First-principles data

[r²SCAN+rVV10] CuY₃As₂O₂ (space group C2/m, monoclinic): theoretical smallest direct band-gap energy Eg,dir = 0.84 eV
[r²SCAN+rVV10] ZnPtS2 (space group P-4m2): theoretical smallest direct band-gap energy Eg,dir = 0.85 eV
[HSE06 hybrid DFT] CdSrI₄ (space group Cmcm, orthorhombic): theoretical smallest direct band-gap energy Eg,dir = 3.42 eV
[r²SCAN+rVV10] MoThHgSe₆ (space group P1, triclinic): theoretical smallest direct band-gap energy Eg,dir = 1.41 eV
[r2SCAN meta-GGA] InZnGeN₃ (space group P2₁, monoclinic): theoretical smallest direct band-gap energy Eg,dir = 1.22 eV
[r2SCAN meta-GGA] Be₂SiON₂ (space group C2, monoclinic): theoretical smallest direct band-gap energy Eg,dir = 4.66 eV
[HSE06 hybrid DFT] Mg₂Sb₂O₇ (space group P-1, triclinic): theoretical smallest direct band-gap energy Eg,dir = 3.23 eV
[HSE06 hybrid DFT] RuFeO₄ (space group Cmmm, orthorhombic): theoretical smallest direct band-gap energy Eg,dir = 1.00 eV
[r²SCAN+rVV10] ErH2(BH4) (space group P-3) (remark: 4f levels left out): theoretical smallest direct band-gap energy Eg,dir = 2.14 eV
[HSE06 hybrid DFT] Hg₃O₂BF₄I₂ (space group P2₁/c, monoclinic): theoretical smallest direct band-gap energy Eg,dir = 1.14 eV
[HSE06 hybrid DFT] K2VO2S (space group Cmcm): theoretical smallest direct band-gap energy Eg,dir = 2.47 eV
[r2SCAN meta-GGA] ordered Ga₀.₂Al₀.₈N (space group I-4, tetragonal): theoretical smallest direct band-gap energy Eg,dir = 4.23 eV
[r²SCAN+U] FeMnF₆ (space group P2/c, monoclinic): theoretical smallest direct band-gap energy Eg,dir = 1.00 eV
[HSE06 hybrid DFT] Cs3Ag3Bi2 (space group I-43m): theoretical smallest direct band-gap energy Eg,dir = 0.82 eV, theoretical Eg^SOC = 0.25 eV
[HSEsol] ZnRb₂Sb₂Te₅ (space group Pnnm, orthorhombic): theoretical smallest direct band-gap energy Eg,dir = 1.14 eV, ρ = 5.17 g/cm3, decomposition energy (negative if stable) = 13 meV/atom
[HSE06 hybrid DFT] VTaAg₂Cs₄S₈ (space group F222, orthorhombic): theoretical smallest direct band-gap energy Eg,dir = 2.72 eV, ρ = 3.85 g/cm3, decomposition energy (negative if stable) = 1 meV/atom